Calculated properties

NaTaF6 [P42/mcm] / r2SCAN meta-GGA / hole conductivity effective mass (directional harmonic mean): 4.543 m₀ / G$_{Hill}$: 6.03 GPa / aggregate Young's modulus Y (VRH): 17.01 GPa / elastic stiffness coefficient c$_{11}$: 56.08 GPa / elastic stiffness coefficient c$_{12}$: 23.65 GPa
CoCuIn [I4mm] / MACE-MPA-0 (machine-learned potential) / V/N: 14.3 Å3/atom
Ni2Mo2Si3Ge [P4mm] / PET-OMat-S (machine-learned potential) / formation energy from the elements: -0.14 eV per atom
GeMoSe3Te [Pm] / DFT-LDA / formation energy from the elements: -0.15 eV per atom